DFT results

Q: What does TM give for a (010) film of Ir2Pt (about 12 Å thick, with Cu for the outermost Ir)?
A: The DOS within ~0.2 eV of E_F is 1.285 states/eV per atom.

Q: What does HSE06+D3(BJ) give for In2Sb4Se4Te5 [Cm] (remark: doubtful: it includes the strain energy of another functional's geometry)?
A: The ΔE_f is -0.25 eV per atom.

Q: What does r2SCAN meta-GGA give for a Ru_Rh center (5-fold site) in HfRh6Si4 [P-6m2] (1 in 18)?
A: The ΔE_sub is 0.58 eV.

Task: estimate the rev-vdW-DF2 result for an Ir_Si center in Hf3Si2 [P4/mbm] (1 in 12).
Answer: DOS within ~0.4 eV of E_F 0.703 states/eV per atom

Q: What does DFT (PBEsol) give for a (001) film of MgZrSb (about 7 Å thick (on the ordered crystal's own axes))?
A: The DOS within ~0.2 eV of E_F is 0.544 states/eV per atom.

Q: What does r2SCAN meta-GGA give for Hg substituting for Au in La3Au3Sb4 [I-43d] (1 in 12) (remark: doubtful)?
A: The ΔE_sub is 1.25 eV.

Task: estimate the BEEF-vdW result for YScRhPd [Imm2].
Answer: DOS within ~0.4 eV of E_F 0.617 states/eV per atom and mixing enthalpy with respect to Fm-3m Sc2RhPd and Fm-3m Y2RhPd 30.48 meV per atom

Q: What does MS-B86bl give for ZrAgAl [P-6m2] (remark: doubtful: it includes the strain energy of another functional's geometry)?
A: The ΔE_f is -0.37 eV per atom.